Calculated properties

Crystal & Symmetry & Functional & Volume per atom [A^3/atom] \\
\hline
AlIr & R$\bar{3}$m & PET-OMat-S (machine-learned potential) & 14 \\
Sr$_2$ZrNbO$_6$ & P4/mmm & r2SCAN & 14 \\